(0001)-oriented α-quartz (SiO2) with surface fluorine at an areal density of 9.7 atoms/nm², etch step (*O)SiF3 + HF(g) + H2O(g) → *OH + H2O(g) + SiF4(g) (HF breaking the last Si-O back bond, with H2O as the proton's relay; once the site has reacted with 1 HF), 1.44 nm² supercell | HSE06-D3(BJ)//r2SCAN+rVV10 (remark: r2SCAN+rVV10 missed its lab check on barriers; a higher saddle may lie on the way; the saddle covers only a later part of the step; the saddle covers only part of the step) | reverse barrier (from the adsorbed products) 1.48 eV
otherwise bare Si(001)-(2×1), reaction PH2* → PH* + H* (decomposition of an adsorbed fragment; the group's H moves to a surface Si atom that is two bonds from its site, and its P atom bonds to a surface Si atom that is two bonds from its site) at the two atoms of one dimer (Si-PH2 and Si-H), surface cell area 2.36 nm² | rev-vdW-DF2//r2SCAN+rVV10 (remark: r2SCAN+rVV10 missed its lab check on barriers; a bare dimer is flat rather than buckled in some state; a spin crossing wasn't calculated; its electronic state is in doubt) | reverse barrier 1.31 eV